Computed values

reaction HCOOH* → HCO* + OH* on Ru(10-15) precovered with 1.2 dmbd per nm², 1.69 nm² cell, dmbd: 2,3-dimethylbutadiene by r²SCAN+rVV10//rev-vdW-DF2 (remark: the same calculation in rev-vdW-DF2 missed its lab check on clean surfaces' barriers; the clean surface's cell may differ in width) => ΔE_a,app (covered − clean), with gas-phase reference states -0.02 eV
decomposition of surface-bound IrF6 to surface-bound IrF5 and F on Ir(111) with 15.5 coadsorbed Zn atoms per nm², 1.03 nm² surface supercell by r²SCAN+rVV10//rev-vdW-DF2 (remark: the same calculation in rev-vdW-DF2 missed its lab check on clean surfaces' barriers; it binds differently on the clean surface) => ΔE_a,app (covered − clean), with gas-phase reference states -1.45 eV
N2O(a) → N2(a) + O(a) on Rh(111) precovered with 1.3 hexafluoroacetylacetonato ligands/nm², 1.57 nm² cell, hfac: hexafluoroacetylacetonate by r²SCAN+rVV10//rev-vdW-DF2 (remark: the same calculation in rev-vdW-DF2 missed its lab check on clean surfaces' barriers; the slab's lower magnetic state isn't used; the clean surface's cell may differ in width) => ΔE_a,app (covered − clean), with gas-phase reference states 0.00 eV